First-principles data

We ran r2SCAN+rVV10 on the reaction Cl* + H* → HCl(g) (recombinative desorption) at two bonded surface atoms (In-Cl and Sb-H) on otherwise clean InSb(110) (1.80 nm² cell) and found that its Cl-H distance at the transition state (a bond that the reaction forms) is 1.72 Å, its Sb-H distance at the transition state (a bond that the reaction breaks) is 1.95 Å, its In-Cl distance at the transition state (a bond that the reaction breaks) is 2.60 Å and its lower bound on the transition state's imaginary frequency is 564 cm-1.